Computed values

zinc-blende indium bismuthide by DFT-LDA (remark: doubtful: it includes the strain energy of another functional's geometry) → relative energy E_rel (reference: P4/nmm structure) 36.84 meV per atom
cubic V₂Pd (space group Fd3̄m, No. 227) by WC (remark: doubtful: it includes the strain energy of another functional's geometry) → relative energy E_rel (reference: P4/nmm structure) 100.4 meV per atom
BaZrN2 (space group I-42d) by HSE06 hybrid DFT (remark: doubtful: it includes the strain energy of another functional's geometry) → relative energy E_rel (reference: P4/nmm structure) 83.48 meV per atom